Calculated properties

Os3RuTe4Se4 (C2/m) was studied in vdW-DF-cx (remark: doubtful: it includes the strain energy of another functional's geometry), where its formation energy equals 0.0 eV per atom.

TlYMg (P-62m) was studied in vdW-DF-C09 (remark: doubtful: it includes the strain energy of another functional's geometry), where its formation energy equals -0.4 eV per atom.

Sn5Ag (Cmmm) was studied in GAM (remark: doubtful: it includes the strain energy of another functional's geometry), where its formation energy equals 0.0 eV per atom.

Within HSE06, ilmenite-type calcium stannate is found to have a formation energy of -2.3 eV per atom.

W3V3Ge2 (R32) was studied in PBEsol, where its formation energy equals -0.3 eV per atom.

Within TPSS, KCl2 (C2/m) (remark: doubtful: it includes the strain energy of another functional's geometry) is found to have a formation energy of -1.4 eV per atom.

Within r²SCAN, BaLuAuTe3 (Cmcm) is found to have a formation energy of -1.4 eV per atom.

ordered Ta0.25Nb0.75Ni3 (Immm) was studied in r²SCAN, where its formation energy equals -0.3 eV per atom.

Within r²SCAN, Pt3PdP2Te6 (C2/m) is found to have a formation energy of -0.3 eV per atom.

Ni3PdPt2 (P3m1) was studied in HSE06 (remark: doubtful: it includes the strain energy of another functional's geometry), where its formation energy equals -0.2 eV per atom.

Ba2CrF6 (Cmce) was studied in PBEsol, where its formation energy equals -3.3 eV per atom.

HfTi2N2 (Immm) was studied in SOGGA (remark: doubtful: it includes the strain energy of another functional's geometry), where its formation energy equals -1.7 eV per atom.

PtHfGe (Pnma) was studied in HSE06 (remark: doubtful: it includes the strain energy of another functional's geometry), where its formation energy equals -1.1 eV per atom.

Within HSE06, Au3CuIn (P21/c) (remark: doubtful: it includes the strain energy of another functional's geometry) is found to have a formation energy of -0.1 eV per atom.

Within HSE06, Sn2Ag5Pd (P3m1) (remark: doubtful: it includes the strain energy of another functional's geometry) is found to have a formation energy of 0.0 eV per atom.

Within N12, Ga9Ag2Mg3 (C2/m) (remark: doubtful: it includes the strain energy of another functional's geometry) is found to have a formation energy of -0.1 eV per atom.

Within r2SCAN+D4, ceria (CeO2) is found to have a formation energy of -3.8 eV per atom. As measured, it has a formation enthalpy of -260.5 kcal/mol, or -3.765 eV/atom (CaF2 type, 298 K).

Within PBEsol, Na3Sr2CaSb2Bi (Amm2) is found to have a formation energy of -0.8 eV per atom.

Co2Rh (P4/nmm) was studied in LDA (remark: doubtful: it includes the strain energy of another functional's geometry), where its formation energy equals 0.1 eV per atom.

A sheet of ReZrS4 (C2/m) (1L) was studied in PET-MAD-S 1.6 (machine-learned potential) (remark: doubtful: it includes the strain energy of another functional's geometry), where its formation energy equals -1.0 eV per atom.

Bi2GaZr3Ta3 (P-62m) was studied in AM05 (remark: doubtful: the cell's symmetry or starting geometry may have kept it from a lower structure), where its formation energy equals -0.2 eV per atom.

Within optPBE-vdW, Co4IrRu2 (R3m) (remark: doubtful: it includes the strain energy of another functional's geometry) is found to have a formation energy of 0.2 eV per atom.

Fr2TlTaO4 (Imm2) was studied in PBEsol, where its formation energy equals -2.0 eV per atom.

Cd2Mg2STe3 (Cm) was studied in r²SCAN, where its formation energy equals -0.9 eV per atom.

ordered ScTe0.75Se0.25 (C2/m) was studied in PET-MAD-S 1.6 (machine-learned potential), where its formation energy equals -1.4 eV per atom.

Within HSE06, AlCsSe2 (Ama2) is found to have a formation energy of -1.3 eV per atom.

Within r2SCAN+SOC, Ti4Hf3C3N4 (I4mm) (remark: doubtful: it includes the strain energy of another functional's geometry) is found to have a formation energy of -1.5 eV per atom.

Pd5Co (Cmmm) was studied in PET-OMat-S (machine-learned potential), where its formation energy equals 0.0 eV per atom.

Within r2SCAN+D3(BJ)+SOC, SrAsH (P2_1/m) (remark: doubtful: it includes the strain energy of another functional's geometry) is found to have a formation energy of -0.9 eV per atom.

Within PBEsol, AlCuCoTa (P4mm) is found to have a formation energy of -0.3 eV per atom.

Within PBEsol+D3(BJ), LiCd2GaTe4 (I-42m) is found to have a formation energy of -0.4 eV per atom.

Within MS-PBEl, WReS4 (Cm) (remark: doubtful: it includes the strain energy of another functional's geometry) is found to have a formation energy of -0.4 eV per atom.